* RbNdS2(0001) covered by magnesium stannide (111): r2SCAN+rVV10 with HSE06 band edges (remark: 4f levels left out) valence band offset ΔE_v (positive if lower in the substrate) 0.15 eV, conduction band offset ΔE_c (positive if lower in the substrate) -2.89 eV
* F-43m AlAs(110) on I-42d CuInS2(110), fit 3: r2SCAN+rVV10 with HSE06 band edges (remark: this method missed its lab check) valence band offset ΔE_v (positive if lower in the substrate) 0.09 eV, conduction band offset ΔE_c (positive if lower in the substrate) 0.88 eV